DFT results

We ran LDA on As2 Ga1 In2 P1 (Cm) (-2% biaxial strain in the (001) plane) and found that its ΔE vs. the undeformed cell is 7.282 meV/atom and its mean biaxial stress (tension positive) is -2.407 GPa.
We ran CHGNet 0.3.0 (machine-learned potential) on Ag7 Cu1 O4 (R-3m) (-1% biaxial strain in the (10-10) plane) and found that its ΔE vs. the undeformed cell is 0.158 meV/atom and its mean biaxial stress (tension positive) is -0.179 GPa.
When Al1 Bi1 Fe2 O6 (R3) (+1.5% uniaxial strain along [0001]) is calculated with PET-OMat-S (machine-learned potential), the ΔE vs. the undeformed cell is 1.325 meV/atom and the σ (uniaxial, tension positive) is 2.451 GPa.
When 4H-Ge (P63/mmc) (+1% biaxial strain in the (0001) plane) is calculated with PBEsol, the ΔE vs. the undeformed cell is 2.142 meV/atom and the mean biaxial stress (tension positive) is 1.418 GPa.
When Ga1 O8 P2 Sc1 (P-4) (+1% biaxial strain in the (001) plane) is calculated with PBEsol, the ΔE vs. the undeformed cell is 0.225 meV/atom and the mean biaxial stress (tension positive) is 0.244 GPa.
We ran EAM (force field) on Co1 Ni1 Pt2 (Cmmm) (-0.75% biaxial strain in the (100) plane) (remark: not the ground state) and found that its ΔE vs. the undeformed cell is 1.261 meV/atom and its mean biaxial stress (tension positive) is -2.106 GPa.
When Cd2 Mg2 O7 Zn3 (R3m) (+2.4% biaxial strain in the (0001) plane) is calculated with BLYP+D3, the ΔE vs. the undeformed cell is 8.756 meV/atom and the mean biaxial stress (tension positive) is 4.151 GPa.
When As1 In1 Ni6 (P4/mmm) (+2.4% biaxial strain in the (100) plane) is calculated with PBEsol, the ΔE vs. the undeformed cell is 7.982 meV/atom and the mean biaxial stress (tension positive) is 4.485 GPa.
We ran PET-OMAD-S (machine-learned potential) on beta-germanium nitride (+1.5% biaxial strain in the (0001) plane, other dimensions held) and found that its ΔE vs. the undeformed cell is 7.495 meV/atom and its mean biaxial stress (tension positive) is 6.264 GPa.
We ran PET-OMat-S (machine-learned potential) on Ge3 Si5 (Cm) (-1.5% uniaxial strain along [100]) and found that its ΔE vs. the undeformed cell is 2.238 meV/atom and its σ (uniaxial, tension positive) is -2.265 GPa.
When Pb2 S1 Se1 (P4/mmm) (+2.4% biaxial strain in the (110) plane) is calculated with PET-OMat-S (machine-learned potential), the ΔE vs. the undeformed cell is 12.07 meV/atom and the mean biaxial stress (tension positive) is 2.597 GPa.
We ran PET-OMAD-S (machine-learned potential) on Cs2 F6 Pd1 (Fm-3m) (-1% uniaxial strain along [111]) and found that its ΔE vs. the undeformed cell is 0.108 meV/atom and its σ (uniaxial, tension positive) is -0.176 GPa.
When Al1 Ga3 P3 Sb1 (P3m1) (+3% biaxial strain in the (10-10) plane, other dimensions held) is calculated with PBEsol, the ΔE vs. the undeformed cell is 19.63 meV/atom and the mean biaxial stress (tension positive) is 4.617 GPa.
We ran PBE+D3(BJ) on Sb2Se3 (Pnma) (+1.5% biaxial strain in the (100) plane) and found that its ΔE vs. the undeformed cell is 2.863 meV/atom and its mean biaxial stress (tension positive) is 1.164 GPa.
When a 2D form of P2 S6 Sn1 (+4% biaxial strain in its plane) is calculated with SevenNet-l3i5 (machine-learned potential), the ΔE vs. the undeformed cell is 13.51 meV/atom and the average in-plane stress (tensile positive) is 1.345 N/m.
We ran MACE-MPA-0 (machine-learned potential) on Ga1 In1 N2 (P3m1) (-4.5% uniaxial strain along [1-100]) and found that its ΔE vs. the undeformed cell is 14.36 meV/atom and its σ (uniaxial, tension positive) is -7.452 GPa.
We ran EAM (force field) on Co9 Mo1 (P-6m2) (-1.6% biaxial strain in the (0001) plane) and found that its ΔE vs. the undeformed cell is 6.218 meV/atom and its mean biaxial stress (tension positive) is -5.527 GPa.
We ran MACE-MPA-0+D3(BJ) (machine-learned potential) on Cl1 P1 Zn2 (P3m1) (-2.4% biaxial strain in the (0001) plane) and found that its ΔE vs. the undeformed cell is 12.15 meV/atom and its mean biaxial stress (tension positive) is -3.766 GPa.
We ran PBE on LaLuO3 (lanthanum lutetium oxide) (P3m1) (+1.6% uniaxial strain along [0001]) and found that its ΔE vs. the undeformed cell is 1.111 meV/atom and its σ (uniaxial, tension positive) is 1.692 GPa.
We ran PBEsol on Al1 In3 Pt2 (Cmmm) (-3% biaxial strain in the (001) plane) (remark: doubtful) and found that its ΔE vs. the undeformed cell is 19.40 meV/atom.
When Co2 Si2 Zr1 (I4/mmm) (-1.5% biaxial strain in the (001) plane) is calculated with r2SCAN (remark: doubtful: it includes the strain energy of another functional's geometry), the ΔE vs. the undeformed cell is 11.70 meV/atom.
When Ge1 N2 O1 Si1 (P2_1) (+0.75% biaxial strain in the (100) plane) is calculated with HSEsol (remark: doubtful: it includes the strain energy of another functional's geometry), the ΔE vs. the undeformed cell is 4.295 meV/atom.
When Bi1 In4 Sb3 (Pmm2) (+3% shear strain between [010] and [001]) is calculated with MACE-MPA-0 (machine-learned potential), the ΔE vs. the undeformed cell is 2.339 meV/atom and the τ_shear is 0.677 GPa.
We ran SevenNet-l3i5 (machine-learned potential) on Ni1 Ru1 Si4 (P4/mmm) (+3% biaxial strain in the (110) plane) (remark: doubtful: it relaxed to a cell whose proportions differ from the given one's by over 8%) and found that its ΔE vs. the undeformed cell is 10.39 meV/atom and its mean biaxial stress (tension positive) is 4.280 GPa.
We ran PBEsol+D3(BJ) on Al2 As1 P1 (P3m1) (+2.4% biaxial strain in the (0001) plane) and found that its ΔE vs. the undeformed cell is 13.23 meV/atom and its mean biaxial stress (tension positive) is 4.059 GPa.
When Mo1 N2 W1 (C2/m) (+1% uniaxial strain along [010]) is calculated with PBE, the ΔE vs. the undeformed cell is 1.377 meV/atom and the σ (uniaxial, tension positive) is 4.910 GPa.
When orthorhombic platinum silicide (Pnma) (+1% biaxial strain in the (001) plane) is calculated with PET-OMAD-S (machine-learned potential), the ΔE vs. the undeformed cell is 2.521 meV/atom and the mean biaxial stress (tension positive) is 2.673 GPa.
We ran PET-OMat-S (machine-learned potential) on As6 Ga3 In4 P1 (R3m) (-1% uniaxial strain along [0001]) and found that its ΔE vs. the undeformed cell is 0.814 meV/atom and its σ (uniaxial, tension positive) is -0.967 GPa.
When Co6 Mo1 W1 (P-6m2) (+1.6% biaxial strain in the (11-20) plane, other dimensions held) is calculated with PET-OMat-S (machine-learned potential), the ΔE vs. the undeformed cell is 9.784 meV/atom and the mean biaxial stress (tension positive) is 8.245 GPa.
When NaLiTaNbO6 (R3) (-2.4% biaxial strain in the (0001) plane) is calculated with PET-OMAD-S+D3(BJ) (machine-learned potential), the ΔE vs. the undeformed cell is 9.432 meV/atom and the mean biaxial stress (tension positive) is -5.936 GPa.
When Ga4P3Sb (Amm2) (+1% uniaxial strain along [100]) is calculated with PET-OMAD-S (machine-learned potential), the ΔE vs. the undeformed cell is 0.638 meV/atom and the σ (uniaxial, tension positive) is 0.932 GPa.
When Al4 Cu1 Ru1 (P4/mmm) (-1% biaxial strain in the (001) plane) is calculated with MACE-MPA-0 (machine-learned potential), the ΔE vs. the undeformed cell is 2.596 meV/atom and the mean biaxial stress (tension positive) is -2.544 GPa.